compound; space group; functional; result
Ca2PaP3; C2/m; r²SCAN; "electron mass (along [101]) 0.50 m_e; electron mass (along b) 0.73 m_e; electron mass (at 2° from [10−1]) 1.6 m_e"
Li2Ni2PtO6; C2/m; r2SCAN+U; "electron mass (at 20° from the normal to the bc plane) 0.97 m_e; electron mass (along b) 1.5 m_e; electron mass (at 20° from c) 7.1 m_e"
Ag2CuIBr2; Cmc21; r2SCAN+rVV10; "electron mass (along c) 0.20 m_e; electron mass (along b) 0.21 m_e; electron mass (along a) 0.22 m_e"
trigonal TcLi₂F₆; P-31m; r²SCAN; electron mass (in the ab plane) 42 m_e
tetragonal RhRb₄O₅; I4; r²SCAN; electron mass (in the ab plane) 20 m_e
monoclinic CaSeO₄·2H₂O; C2/c; r2SCAN+rVV10; "electron mass (at 2° from [10−1]) 0.56 m_e; electron mass (along b) 0.67 m_e; electron mass (at 10° from [101]) 0.71 m_e"
AsSO5; P-1; r²SCAN; "electron mass (at 8° from c) 0.30 m_e; electron mass (at 7° from the normal to the bc plane) 1.9 m_e; electron mass (at 12° from the normal to the ac plane) 3.5 m_e"
monoclinic ZrKRbO₃; C2/c; r²SCAN; "electron mass (along b) 0.48 m_e; electron mass (at 18° from [101]) 0.49 m_e; electron mass (at 21° from c) 0.55 m_e"
triclinic C₁₈H₂₀N₈O₂Pd; P-1; r2SCAN+rVV10; "electron mass (at 5° from a) 2.4 m_e; electron mass (at 16° from c) 9.0 m_e"
monoclinic IrK₂Br₂F₄; C2/m; r²SCAN; electron mass (along b) 20 m_e
mullite-type Mn₂BiO₅; -; r2SCAN+U; "electron mass (along c) 1.5 m_e; electron mass (along b) 5.7 m_e"
orthorhombic MgAgTlSe₂; Cmme; r2SCAN+rVV10; "electron mass (along c) 0.29 m_e; electron mass (along b) 0.30 m_e; electron mass (along a) 0.31 m_e"
rhombohedral NbY₆O₁₂; R-3; r²SCAN; "electron mass (in the ab plane) 5.9 m_e; electron mass (along c) 8.5 m_e"
orthorhombic Ba₄OS₃; Pmm2; r2SCAN+rVV10; "electron mass (along a) 0.34 m_e; electron mass (along b) 0.37 m_e; electron mass (along c) 1.4 m_e"
tetragonal ZnMgLi₂As₂; P-4m2; r²SCAN; "electron mass (in the ab plane) 0.26 m_e; electron mass (along c) 0.32 m_e"
monoclinic K₂SiO₂(OH)₂·5H₂O; P2₁; r2SCAN+rVV10; "electron mass (at 26° from [10−1]) 0.53 m_e; electron mass (across that direction) 0.51 m_e"
monoclinic Fe₂BiCl₈; C2/m; r2SCAN+U+rVV10; "electron mass (at 10° from c) 3.2 m_e; electron mass (along b) 10 m_e; electron mass (at 10° from the normal to the bc plane) 27 m_e"
orthorhombic Zr₂Ca₃O₇; Cmcm; r²SCAN; "electron mass (along c) 0.48 m_e; electron mass (along b) 0.58 m_e; electron mass (along a) 7.1 m_e"
tetragonal MnAgF₄; I4₁md; r2SCAN+U; "electron mass (in the ab plane) 2.9 m_e; electron mass (along c) 4.4 m_e"
K3TlF4; I4/mmm; r²SCAN; "electron mass (in the ab plane) 0.70 m_e; electron mass (along c) 2.7 m_e"
monoclinic Sc₂AgLiSe₄; P2/m; r²SCAN; "electron mass (at 19° from a) 0.79 m_e; electron mass (along b) 0.87 m_e; electron mass (at 19° from the normal to the ab plane) 1.2 m_e"
monoclinic SmNd₂K₃Se₆; C2/m; r2SCAN+rVV10; "electron mass (along b) 0.46 m_e; electron mass (along a) 0.46 m_e; electron mass (normal to the ab plane) 0.72 m_e"
orthorhombic CdTbCsSe₃; Cmcm; r2SCAN+rVV10; "electron mass (along a) 0.28 m_e; electron mass (along c) 1.1 m_e; electron mass (along b) 1.2 m_e"
RbTl2TmCl6; R-3; r2SCAN+rVV10; "electron mass (in the ab plane) 1.1 m_e; electron mass (along c) 0.73 m_e"
monoclinic MgCaCl₄; P2/m; r2SCAN+rVV10; "electron mass (along b) 0.44 m_e; electron mass (at 14° from c) 0.63 m_e; electron mass (at 14° from the normal to the bc plane) 1.0 m_e"
monoclinic FeCaCs₂I₆; C2/m; r2SCAN+U+rVV10; "electron mass (at 6° from the normal to the bc plane) 18 m_e; electron mass (along b) 49 m_e"
rhombohedral Pu₃Li₄AsS₈; R-3m; r²SCAN; "electron mass (in the ab plane) 6.0 m_e; electron mass (along c) 29 m_e"
tetragonal URaRbO₄; I4mm; r2SCAN+U; "electron mass (in the ab plane) 2.0 m_e; electron mass (along c) 26 m_e"
rhombohedral La₂GeI₂; R-3m; r2SCAN+rVV10; electron mass (in the ab plane) 0.32 m_e
double perovskite RuNiY₂O₆; -; r2SCAN+U; "electron mass (at 8° from c) 3.9 m_e; electron mass (at 8° from the normal to the bc plane) 8.5 m_e; electron mass (along b) 10 m_e"
orthorhombic Sn₂Ba₅P₆; Pbam; r2SCAN+rVV10; "electron mass (along c) 0.15 m_e; electron mass (along b) 0.36 m_e; electron mass (along a) 0.51 m_e"
CeS2Cl5; P1; r2SCAN+rVV10; "electron mass (at 22° from a) 1.5 m_e; electron mass (at 4° from [10−1]) 2.1 m_e; electron mass (at 3° from the normal to the ac plane) 20 m_e"